TASK run on O vacancy with added S near the amorphous HfO2/amorphous In2O3 interface, at a depth of 2.4 Å in amorphous In2O3 from interface 1 (remark: one site in one model; the glass itself may hold the carrier; includes a wider rearrangement of the stack; its depth differs with its charge; the same calculation in HSE06 missed its lab check) finished: transition level above valence band of amorphous In2O3 (+4/0) = 1.44 eV